Relaxed structures from a DFT study of the reaction Ru(cymene)(tmm)* → Ru(cymene)* + tmm* on Ru(0001) precovered with 7.5 NH per nm²

They can include metastable forms and reference structures, such as a clean host or a free molecule. Learned potentials proposed many of the starting structures, and made any amorphous part.

A slab (H12N12Ru100), relaxed in rev-vdW-DF2 with the first 50 atoms held:
124
Lattice="13.5531 0 0 -6.7765 11.7373 0 0 0 27.5" pbc="T T F"
Ru 0 1.565 6
Ru 2.711 1.565 6
Ru 5.421 1.565 6
Ru 8.132 1.565 6
Ru 10.842 1.565 6
Ru -1.355 3.912 6
Ru 1.355 3.912 6
Ru 4.066 3.912 6
Ru 6.777 3.912 6
Ru 9.487 3.912 6
Ru -2.711 6.26 6
Ru 0 6.26 6
Ru 2.711 6.26 6
Ru 5.421 6.26 6
Ru 8.132 6.26 6
Ru -4.066 8.607 6
Ru -1.355 8.607 6
Ru 1.355 8.607 6
Ru 4.066 8.607 6
Ru 6.776 8.607 6
Ru -5.421 10.955 6
Ru -2.711 10.955 6
Ru 0 10.955 6
Ru 2.711 10.955 6
Ru 5.421 10.955 6
Ru 1.355 0.782 8.138
Ru 4.066 0.782 8.138
Ru 6.777 0.782 8.138
Ru 9.487 0.782 8.138
Ru 12.198 0.782 8.138
Ru 0 3.13 8.138
Ru 2.711 3.13 8.138
Ru 5.421 3.13 8.138
Ru 8.132 3.13 8.138
Ru 10.843 3.13 8.138
Ru -1.355 5.477 8.138
Ru 1.355 5.477 8.138
Ru 4.066 5.477 8.138
Ru 6.777 5.477 8.138
Ru 9.487 5.477 8.138
Ru -2.711 7.825 8.138
Ru 0 7.825 8.138
Ru 2.711 7.825 8.138
Ru 5.421 7.825 8.138
Ru 8.132 7.825 8.138
Ru -4.066 10.172 8.138
Ru -1.355 10.172 8.138
Ru 1.355 10.172 8.138
Ru 4.066 10.172 8.138
Ru 6.777 10.172 8.138
Ru 5.407 1.584 10.246
Ru 10.874 1.558 10.23
Ru 4.073 3.896 10.23
Ru 8.11 6.247 10.211
Ru 0.019 6.273 10.237
Ru 1.334 8.596 10.228
Ru -2.692 10.963 10.234
Ru 5.414 10.969 10.235
Ru -0.021 1.541 10.282
Ru 2.739 1.558 10.301
Ru 8.145 1.563 10.28
Ru -1.363 3.917 10.28
Ru 1.375 3.917 10.264
Ru 6.752 3.908 10.279
Ru 9.509 3.909 10.291
Ru 5.429 6.239 10.266
Ru -2.718 6.251 10.281
Ru 2.707 6.256 10.302
Ru -4.076 8.6 10.284
Ru -1.323 8.59 10.274
Ru 4.054 8.615 10.256
Ru 6.802 8.615 10.273
Ru 2.709 10.947 10.292
Ru -5.418 10.953 10.278
Ru 0.006 10.954 10.29
Ru 1.368 0.873 12.344
Ru 0.082 3.076 12.325
Ru 8.072 3.157 12.331
Ru -2.656 7.844 12.328
Ru 5.344 7.78 12.339
Ru 2.623 3.122 12.415
Ru 1.306 5.445 12.37
Ru 6.832 5.479 12.364
Ru -1.407 10.128 12.37
Ru 4.146 10.18 12.357
Ru 4.049 0.746 12.485
Ru 6.858 0.769 12.457
Ru 9.435 0.765 12.461
Ru 12.238 0.794 12.49
Ru 5.437 3.169 12.47
Ru 10.849 3.204 12.462
Ru 9.52 5.445 12.476
Ru -1.409 5.458 12.473
Ru 4.074 5.554 12.46
Ru 2.794 7.825 12.468
Ru -0.017 7.857 12.489
Ru 8.132 7.87 12.476
Ru -4.101 10.125 12.472
Ru 6.827 10.148 12.483
Ru 1.355 10.238 12.462
N 3.978 3.946 13.637
N 5.473 1.57 13.66
N 10.819 1.617 13.66
N -0.001 6.21 13.676
N 8.118 6.247 13.686
N 1.403 8.655 13.667
N -2.713 10.866 13.704
N 5.435 10.91 13.701
N 8.147 0.006 13.801
N -2.717 4.708 13.799
N 4.128 7.084 13.79
N -5.414 9.381 13.793
H 5.463 1.547 14.687
H 10.803 1.614 14.686
H 3.952 3.923 14.663
H 0.014 6.216 14.702
H 8.124 6.252 14.712
H 1.419 8.659 14.694
H -2.715 10.856 14.731
H 5.429 10.923 14.728
H 8.137 0.007 14.827
H -2.709 4.707 14.824
H 4.128 7.082 14.815
H -5.406 9.393 14.819
